First-principles data

scalar-relativistic PBE0 predicts that an isolated neutral Cl–Re atom pair (lowest state found, referenced to the free atoms) (remark: not checked against measurements) has an interaction energy ΔE_int at 0.3 Å of 7426.2 eV, an interaction energy ΔE_int at 0.35 Å of 4967.4 eV, an interaction energy ΔE_int at 0.4 Å of 3434.8 eV, an interaction energy ΔE_int at 0.45 Å of 2418.8 eV, an interaction energy ΔE_int at 0.5 Å of 1736.4 eV and an interaction energy ΔE_int at 0.6 Å of 957.0 eV. scalar-relativistic PBE0 gives an isolated neutral Ca–Kr atom pair (lowest state found, referenced to the free atoms) (remark: not checked against measurements) an interaction energy ΔE_int at 2 Å of 4.678 eV, an interaction energy ΔE_int at 2.2 Å of 2.441 eV, an interaction energy ΔE_int at 2.4 Å of 1.338 eV, an interaction energy ΔE_int at 2.6 Å of 0.788 eV, an interaction energy ΔE_int at 2.8 Å of 0.498 eV and an interaction energy ΔE_int at 3 Å of 0.330 eV. scalar-relativistic r2SCAN gives an isolated pair of neutral Br and Cs atoms (lowest electronic state found, relative to the separate atoms) (remark: not checked against measurements) an interaction energy ΔE_int at 2.2 Å of 0.349 eV, an interaction energy ΔE_int at 2.4 Å of -2.149 eV and an interaction energy ΔE_int at 2.6 Å of -3.434 eV. scalar-relativistic LDA gives an isolated neutral P–Br atom pair (lowest state found, referenced to the free atoms) (remark: not checked against measurements) an interaction energy ΔE_int at 0.5 Å of 1060.5 eV, an interaction energy ΔE_int at 0.6 Å of 592.8 eV, an interaction energy ΔE_int at 0.7 Å of 349.9 eV, an interaction energy ΔE_int at 0.8 Å of 220.7 eV, an interaction energy ΔE_int at 0.9 Å of 145.4 eV and an interaction energy ΔE_int at 1 Å of 97.08 eV. scalar-relativistic LDA predicts that an isolated neutral Na–Rb atom pair (lowest state found, referenced to the free atoms) (remark: not checked against measurements) has an interaction energy ΔE_int at 0.5 Å of 852.5 eV, an interaction energy ΔE_int at 0.6 Å of 497.7 eV, an interaction energy ΔE_int at 0.7 Å of 293.2 eV, an interaction energy ΔE_int at 0.8 Å of 179.5 eV, an interaction energy ΔE_int at 0.9 Å of 115.9 eV and an interaction energy ΔE_int at 1 Å of 78.48 eV. scalar-relativistic r2SCAN gives an isolated neutral B–Ir atom pair (lowest state found, referenced to the free atoms) (remark: not checked against measurements) an interaction energy ΔE_int at 0.5 Å of 598.0 eV and an interaction energy ΔE_int at 0.6 Å of 333.8 eV. scalar-relativistic r2SCAN gives an isolated neutral Ru–Hg atom pair (lowest state found, referenced to the free atoms) (remark: not checked against measurements) an interaction energy ΔE_int at 0.9 Å of 446.4 eV, an interaction energy ΔE_int at 1 Å of 277.4 eV, an interaction energy ΔE_int at 1.1 Å of 177.5 eV, an interaction energy ΔE_int at 1.2 Å of 116.0 eV, an interaction energy ΔE_int at 1.3 Å of 76.40 eV and an interaction energy ΔE_int at 1.4 Å of 50.61 eV. scalar-relativistic Hartree-Fock gives an isolated neutral Rb–Sn atom pair (lowest state found, referenced to the free atoms) (remark: not checked against measurements) an interaction energy ΔE_int at 0.7 Å of 946.0 eV, an interaction energy ΔE_int at 0.8 Å of 576.8 eV, an interaction energy ΔE_int at 0.9 Å of 357.9 eV, an interaction energy ΔE_int at 1 Å of 231.0 eV, an interaction energy ΔE_int at 1.1 Å of 154.8 eV and an interaction energy ΔE_int at 1.2 Å of 106.7 eV. scalar-relativistic Hartree-Fock gives an isolated neutral Be–Ir atom pair (lowest state found, referenced to the free atoms) (remark: not checked against measurements) an interaction energy ΔE_int at 0.15 Å of 8965.2 eV, an interaction energy ΔE_int at 0.2 Å of 4940.3 eV, an interaction energy ΔE_int at 0.25 Å of 3016.6 eV, an interaction energy ΔE_int at 0.3 Å of 1978.7 eV, an interaction energy ΔE_int at 0.35 Å of 1350.2 eV and an interaction energy ΔE_int at 0.4 Å of 943.2 eV. scalar-relativistic r2SCAN predicts that an isolated neutral Na–Re atom pair (lowest state found, referenced to the free atoms) (remark: not checked against measurements; lacks spin-orbit coupling, which matters here) has an interaction energy ΔE_int at 2.6 Å of -0.268 eV. scalar-relativistic PBE0 gives an isolated pair of neutral I and Xe atoms (lowest electronic state found, relative to the separate atoms) (remark: not checked against measurements) an interaction energy ΔE_int at 0.8 Å of 814.2 eV, an interaction energy ΔE_int at 0.9 Å of 526.4 eV, an interaction energy ΔE_int at 1 Å of 345.9 eV, an interaction energy ΔE_int at 1.1 Å of 234.2 eV, an interaction energy ΔE_int at 1.2 Å of 162.9 eV and an interaction energy ΔE_int at 1.3 Å of 115.5 eV. scalar-relativistic Hartree-Fock predicts that an isolated pair of neutral N and Rb atoms (lowest electronic state found, relative to the separate atoms) (remark: not checked against measurements) has an interaction energy ΔE_int at 0.45 Å of 768.7 eV, an interaction energy ΔE_int at 0.5 Å of 572.9 eV, an interaction energy ΔE_int at 0.6 Å of 338.3 eV, an interaction energy ΔE_int at 0.7 Å of 207.2 eV, an interaction energy ΔE_int at 0.8 Å of 126.2 eV and an interaction energy ΔE_int at 0.9 Å of 76.41 eV. scalar-relativistic Hartree-Fock gives an isolated neutral Sc–Ta atom pair (lowest state found, referenced to the free atoms) (remark: not checked against measurements) an interaction energy ΔE_int at 0.7 Å of 627.7 eV, an interaction energy ΔE_int at 0.8 Å of 372.5 eV and an interaction energy ΔE_int at 0.9 Å of 227.7 eV. scalar-relativistic Hartree-Fock gives an isolated neutral Sb–Ta atom pair (lowest state found, referenced to the free atoms) (remark: not checked against measurements; lacks spin-orbit coupling, which matters here) an interaction energy ΔE_int at 1.1 Å of 192.5 eV, an interaction energy ΔE_int at 1.2 Å of 128.5 eV, an interaction energy ΔE_int at 1.3 Å of 86.53 eV, an interaction energy ΔE_int at 1.4 Å of 58.50 eV, an interaction energy ΔE_int at 1.5 Å of 39.70 eV and an interaction energy ΔE_int at 1.6 Å of 26.84 eV. scalar-relativistic Hartree-Fock predicts that an isolated pair of neutral N and Se atoms (lowest electronic state found, relative to the separate atoms) (remark: not checked against measurements) has an interaction energy ΔE_int at 0.4 Å of 959.2 eV, an interaction energy ΔE_int at 0.45 Å of 686.8 eV, an interaction energy ΔE_int at 0.5 Å of 504.1 eV, an interaction energy ΔE_int at 0.6 Å of 290.3 eV, an interaction energy ΔE_int at 0.7 Å of 177.8 eV and an interaction energy ΔE_int at 0.8 Å of 110.8 eV. scalar-relativistic MP2 predicts that an isolated neutral Fe–Tl atom pair (lowest state found, referenced to the free atoms) (remark: not checked against measurements) has an interaction energy ΔE_int at 0.35 Å of 7559.1 eV and an interaction energy ΔE_int at 0.8 Å of 461.6 eV.